Simulation summary

## bare Cu(111), reaction Hf(OiPr)4 → Hf(OiPr)3* + OiPr* (Hf(OiPr)4 = tetraisopropoxohafnium) at a full inhibitor layer of acetylacetone (enol) (bound by Hacac → C5H7O2* + ½ H2; 2.7 per nm²), less one molecule per cell,, 1.48 nm² cell, gas at 10 Pa
transition-state theory on r²SCAN+rVV10 results
remark: not checked against measurements; from a constrained structure, not a true saddle; the inhibitors move aside, over an unknown barrier; with estimated vibrations
Arrhenius activation energy referenced to the adsorbed state at 250 °C: 0.82 eV
log10 of the first-order pre-exponential factor for reaction of the adsorbed species in s⁻¹ at 250 °C: 13.1
base-10 logarithm of the unimolecular rate constant from the adsorbed state in s⁻¹ at 250 °C: 5.2
log10(forward TOF / s⁻¹) at 250 °C, without the back reaction: -1.1

## O2 interstitial in amorphous InGaZnO4 with a low mass density of 4.75 g cm⁻³, charge 0, as a triplet O2 molecule, with O bonded to no metal, and O bonded to Zn at 2.45 Å
DFT (r2SCAN) results
remark: a learned potential made the glass
bond length d(O-O): 1.206 angstrom
highest local vibrational mode frequency of the defect (harmonic, frozen host): 1606 cm^-1
mean QTAIM charge of those O atoms: -0.01 e

## SiHMe3 adsorbed on bare Ru(0001), coverage 0.99 per nm², reacted: split into SiC3H9 (on Ru) and H (on Ru), 1 Si-H bond opened
rev-vdW-DF2 results
remark: the same calculation in r2SCAN+rVV10 missed its lab check; other products may be lower
energy of reactive adsorption from the gas phase, negative for exothermic adsorption: -1.81 eV

## gas-phase dissociative ionization e⁻ + Zn(NEt2)2 → Zn(NEt2)⁺ + NEt2 + 2 e⁻
PBE0-D3(BJ)//ωB97X-D3(BJ) results
remark: not checked against measurements
thermochemical onset at 0 K: 9.95 eV